DFT results

r2SCAN+rVV10 predicts that polar orthorhombic (Pca21) HfO2 ((011) film at +2% biaxial strain) has a crystal density of 10.307 g/cm³ and an effective polar optical phonon frequency of 289 cm⁻¹.